We ran r²SCAN on an Au interstitial in Al1 Au1 (P2₁/m) (Au-Al split interstitial on the Al site, lowest-energy configuration found, cell with β = 92°) and found that its relaxation volume (96-site supercell) is 22.9 Å³ and its Bader charge of the interstitial Au atom is -1.50 e.
We ran RPBE//r²SCAN+rVV10 on the etch step (*Ge)2(*GeH)GeH + HF(g) + H2O(g) → (*Ge)2(*GeH)GeF + H2(g) + H2O(g) (HF replacing H, with H2O as the proton's relay) on (2×1)-reconstructed Ge(100) surface with each dimer atom capped by a single H (1.28 nm² slab model) (remark: r2SCAN+rVV10 missed its lab check on barriers) and found that its activation barrier (from the adsorbed state) is 1.24 eV, its transition-state energy (relative to the separated reactants) is 1.22 eV and its reverse barrier (from the adsorbed products) is 1.56 eV.
We ran GGA-PBEsol on the band of the Si-O stretch of OH bonded to Si (mixed with the motion of the slab's own bonds; the higher in wavenumber of 2 such; one mode per cell) on OH-terminated 4H-SiC(0001) (one OH per surface Si atom) (A_cell = 1.0 nm²) (remark: an idealized termination) and found that its mean length of the stretching bonds is 1.665 Å.
We ran r²SCAN on interstitially dissolved O at the 53° asymmetric (12 -10 -2 3)/(-4 -6 10 13) grain boundary of hcp Ru (rank 2 among 161 sites, lowest MLIP energy first, solute density 0.77 nm⁻²) and found that its shortest O-Ru distance is 2.00 Å, its Bader charge of the O solute is -0.98 e and its Voronoi volume of the O solute is 12.2 Å³.
When Nb4 Ni1 Si1 (P4/mcc) (cell and coordinates from the r²SCAN meta-GGA) is calculated with HSE06 + Boltzmann transport with a constant mean free path (remark: the same calculation in r2SCAN missed its lab check; so anisotropic that a polycrystal's value can lie far from the mean), the apparent carrier density from the size of the mean Hall coefficient at 295 K is 1.56 ×10²² cm⁻³ and the Hall mobility at 295 K per nm of mean free path is 1.99 cm²/(V s).
When wurtzite AlN with Sc on 8.33% of the cation sites (stress-free, one quasi-random Al44Sc4N48 cell) is calculated with r²SCAN+rVV10, the effective coordination number of Al is 4.0, the mean bond length of Al is 1.894 Å, the effective coordination number of Sc is 4.0, the mean bond length of Sc is 2.055 Å, the effective coordination number of N is 3.9 and the mean bond length of N is 1.902 Å.
We ran HSE06 on r²SCAN geometries on an O atom (bonded to 1 In and 2 Ga; to 1 In, 2 Ga and 1 Zn without the defect; 3.76 Å from the defect) at interstitial H (charge +1; as a hydroxyl; nearest metals Zn at 2.6 Å, In at 2.6 Å, In at 2.8 Å, Zn at 2.8 Å and Ga at 3.0 Å) in amorphous In-Ga-Zn oxide (In:Ga:Zn = 1:1:2) (remark: such values missed their lab check; a learned potential made the glass) and found that its quadrupole coupling C_Q of ¹⁷O is 5.31 MHz.
When the reaction Ti-O + NH3 → Ti-NH2 + H-O of one molecule with one Ti-O bond in amorphous TiO2 (at one 1.78 Å bond picked for a low transition state, with the attacked Ti bonded to 5 O, and the leaving O to 2 Ti at an angle of 131° to the bond, in the product) is calculated with r²SCAN+rVV10 (remark: a learned potential made the glass; other bonds change too; the attacked bond doesn't fully break), the Bader charge of the attacked Ti is 2.30 e, the Bader charge of the leaving O is -1.24 e, the Bader charge of the molecule's N is -1.33 e and the Bader charge of the transferred H is 0.65 e.
We ran RPBE//r²SCAN+rVV10 on the reaction HBr(g) → HBr(surface, split or whole) on initially bare amorphous InGaZnO4, after adsorbing 0.9 HBr per nm² (1.16 nm² cell) (remark: not checked against measurements; one patch of a glass that a learned potential made) and found that its mean reaction energy (from zero up to this coverage) is -2.00 eV.
When a C atom (in C2H7HfO3Zn; bonded to 3 H and C) of the adsorbed product of the step Hf-O-H* + ZnEt2 → Hf-O-ZnEt* + C2H6 (earlier: HfCl4 binds at O-H and loses Cl as HCl, then H2O replaces the grafted group's Cl with OH, releasing HCl (three times)) on hydroxylated α-cristobalite SiO₂(101) (single silanols, 4.9 OH/nm²) (adsorption density 0.61 nm⁻²) is calculated with r²SCAN ΔSCF on r²SCAN+rVV10 geometries (remark: not checked against measurements; the product may have lower forms), the core-level C 1s binding-energy shift (relative to C bonded to 3 H and C in gaseous ZnEt2) is -0.30 eV, the initial-state part of the C 1s shift (relative to C bonded to 3 H and C in gaseous ZnEt2) is 0.45 eV and the final-state (screening) part of the C 1s shift (relative to C bonded to 3 H and C in gaseous ZnEt2) is -0.75 eV.
When an isolated neutral O–Lu atom pair (lowest potential curve found, separated-atom asymptote set to zero) is calculated with scalar-relativistic r²SCAN (remark: not checked against measurements), the interaction energy (0.2 Å apart) is 8990.3 eV, the interaction energy (0.25 Å apart) is 5475.6 eV, the interaction energy (0.3 Å apart) is 3552.8 eV, the interaction energy (0.35 Å apart) is 2374.3 eV, the interaction energy (0.4 Å apart) is 1628.2 eV and the interaction energy (0.45 Å apart) is 1148.6 eV.
When the CF₂CBr + F channel of gas-phase C₂F₃Br dissociation (parent molecule: bromotrifluoroethylene) is calculated with r²SCAN-D4//ωB97X-D3(BJ) (remark: not checked against measurements), the bond dissociation energy at 0 K is 4.87 eV.
We ran HSE06 on r²SCAN geometries on an In atom (neighbours O at 2.10, 2.11, 2.16, 2.24 and 2.25 Å; nearest metal Zn at 3.12 Å; 4.42 Å from the defect) at an O vacancy (charge +1; the missing O was bonded to 2 Ga and 2 Zn; nearest metals Ga at 1.8 Å, Ga at 1.9 Å, Zn at 2.5 Å, Zn at 2.7 Å and Zn at 3.3 Å) in amorphous mixed oxide of indium, gallium and zinc in the atomic proportions 1:1:4 (remark: not checked against measurements; a learned potential made the glass; it may ionize in a larger cell; this method's Ga and In couplings were 30 to 70% too small in two measured radicals; the isotropic part lacks core polarization; this form is never the stable one in HSE06) and found that its isotropic ¹¹⁵In hyperfine coupling is 323 MHz, its principal ¹¹⁵In hyperfine value (smallest in size) is 316 MHz, its principal ¹¹⁵In hyperfine value (middle in size) is 316 MHz and its principal ¹¹⁵In hyperfine value (largest in size) is 336 MHz.
We ran HSE06 ΔSCF on r²SCAN geometries on O on Si's site in diamond cubic Si (Fd-3m) (charge 0, atom: Si with 4 Si at 2.34 to 2.35 Å, 3.2 Å from the defect) (remark: such values missed their lab check; one k-point can split like atoms by about 0.3 eV; the frozen core may make Si's shifts 10 to 20% too large) and found that its core-level Si 2p binding-energy shift (relative to the perfect crystal) is -0.13 eV.
We ran PBE0-D3(BJ)//ωB97X-D3(BJ) on the gas-phase ion-pair formation e⁻ + HfCp(OH)3 → Hf(OH)3⁺ + Cp⁻ + e⁻ (remark: not checked against measurements) and found that its thermochemical threshold energy at 0 K is 8.71 eV.
We ran scalar-relativistic r²SCAN on an isolated neutral Be–Ar atom pair (most stable electronic state found) and found that its highest occupied orbital energy (2.2 Å apart) is -4.62 eV, its highest occupied orbital energy (2.4 Å apart) is -4.92 eV, its highest occupied orbital energy (2.6 Å apart) is -5.17 eV, its highest occupied orbital energy (2.8 Å apart) is -5.36 eV, its highest occupied orbital energy (3 Å apart) is -5.49 eV and its highest occupied orbital energy (3.25 Å apart) is -5.60 eV.